According to DFT (r2SCAN), Y2MgIr2 in Immm, No. 71 has an atomic volume of 20.9 A^3/atom.
According to r²SCAN, against HSE06's band edges, Fe on Si's site in SiO2 in Ibam has a donor ionization energy ΔE_D from the conduction band edge of 6.48 eV, an acceptor energy level E_A measured from the top of the valence band of 2.70 eV, a trap depth of the deepest defect level, relative to the nearest band edge of 2.70 eV, a defect luminescence band maximum of 3.72 eV and a classical capture barrier of 2.86 eV.
According to DFT (r2SCAN), a (10-11)-oriented Zr3Nb2Ga3 surface in P63/mcm, No. 193 has a surface energy σ of 2.18 J m⁻².
According to DFT (r2SCAN), Sc2TlC in P63/mmc, No. 194 has a density of 6.82 g/cm^3, an atomisation energy per atom of 5.08 eV per atom and a density of states at the Fermi level of 0.237 per eV per atom.
According to hybrid DFT (HSE06), KCuTe in P63/mmc, No. 194 has a theoretical bandgap of 1.75 eV.
According to DFT (PBEsol), a neutral N vacancy in Hf3ZrN4 in P63/mmc has a total magnetic moment difference (cell with one vacancy minus perfect cell) of 0.00 μB.
At the DFT (r2SCAN) level, CaPtAl6 in P4/mmm, No. 123 shows an atomic volume of 19.4 A^3/atom.
According to DFT (r2SCAN), CaH2P2O7 in C2/c, No. 15 has a modulus of rigidity (G) of 28 GPa and a Young's modulus of 70 GPa.